First-principles data

Calculations on WTiAs2 (Pmc21, No. 26) with PET-OMat-S (machine-learned potential) (remark: without LO-TO splitting) yield a maximum zone-center phonon frequency (no LO-TO splitting) of 323 cm^-1.
With DFT (PBEsol), we obtain for AlCo2Si2 (P-3m1, No. 164) (+3.38% shear strain between [1-100] and [11-20]) an electronic density of states near the Fermi level (within about 0.2 eV) of 0.295 states/eV per atom, a strain energy of 4.996 meV atom⁻¹ and a shear stress σs of 3.920 GPa.
With PET-MAD-S 1.6 (machine-learned potential), we obtain for Ga2PtSrSi (I4mm, No. 107) (at 10 GPa) a volume per atom of 17.9 A^3/atom.
With DFT (PBEsol), we obtain for Pb3GeO8 (P2, No. 3) (-4.5% biaxial strain in the (001) plane) a theoretical E_gap of 0.00 eV.
With DFT (r2SCAN), we obtain for Na6H2ClF3 (Cm, No. 8) a Debye temperature (elastic) of 432.6 K.
Calculations on InHf3P (Cmcm, No. 63) (+0.8% uniaxial strain along [010]) with hybrid DFT (HSE06) yield a volume per atom of 20.9 A^3/atom.
Calculations on GaSb2Se (R3m) with r2SCAN+D3(BJ) yield a volume per atom of 26.5 A^3/atom.
Calculations on SrPd2Si2 (P4/nmm) with MS2 yield an electronic density of states near the Fermi level (within about 0.2 eV) of 0.457 states/eV per atom.
With HISS, we obtain for Co4IrTa (F-43m, No. 216) (+0.75% biaxial strain in the (001) plane) a theoretical E_gap of 0.00 eV.
Calculations on In8NAs4Sb3 (R3m, No. 160) with PET-OMat-S (machine-learned potential) yield a bulk elastic modulus of 44 GPa.
Calculations on MnTa2Se4 (C2/m, No. 12) (spins parallel) with DFT (r2SCAN) yield a magnetization M of 0.68 Bohr magnetons per atom.
With DFT (r2SCAN), we obtain for Pt5Ru (C2/m, No. 12) (at 16 GPa) a bulk elastic modulus of 365 GPa.
With hybrid DFT (HSE06), we obtain for NiNa2S2 (Ibam, No. 72) (remark: not the ground state) a maximum local spin moment of 1.342 Bohr magnetons.
Calculations on Ni2Co3Ru (Amm2, No. 38) with DFT (PBEsol) (remark: without LO-TO splitting) yield a maximum zone-center phonon frequency (no LO-TO splitting) of 298 cm^-1.
With hybrid DFT (HSE06), we obtain for NiCoTi2 (I4/mmm, No. 139) (on the lattice of Ti2CoAl) an electronic density of states near the Fermi level (within about 0.2 eV) of 0.831 states/eV per atom.
Calculations on Zn4NiPt5 (P4/mmm, No. 123) with MACE-MPA-0 (machine-learned potential) yield a ΔEf of -0.43 eV/atom.